Computed values

formula, space group, case, theory, result, experimental value
1T-PtSe2, P-3m1, "sheet, 2 layers", LDA, ionization potential (IP) 5.05 eV, -
C14 Laves phase ZrRu2, -, "(10-10) surface plane, slab thickness = 13.3 Å", PBEsol, γ_surf 2.75 J/m2, -
InAl2Sb3, "Imm2, #44", "(100) surface plane, slab thickness = 6.7 Å", r²SCAN, electron affinity χ 4.66 eV, -
2H-GaAs, -, "(10-10) surface plane, slab thickness = 10.4 Å", PBE+D3(BJ), electron affinity χ 3.73 eV, GaAs (F-43m): electron affinity = 4.07 eV (p-type)